1. CuCdGe2As4 (I-4), +2.4% biaxial strain in the (001) plane: r2SCAN+D3(BJ) (remark: doubtful: the average over energy may be far from the value at the Fermi level itself, and can even change the other way) mean density of states in a window of roughly ±0.2 eV centred on EF 0.475 states/eV per atom
2. MnCo (P4/mmm, no. 123): PBEsol (remark: not the ground state; doubtful) net spin moment 0.4 μB per atom
3. PdTe6Br2 (P-1, no. 2): LDA V/N 28 Å^3/atom
4. Ba2ScAgO4 (P4/mmm): SevenNet-0 (machine-learned potential) E_form -2.5 eV atom⁻¹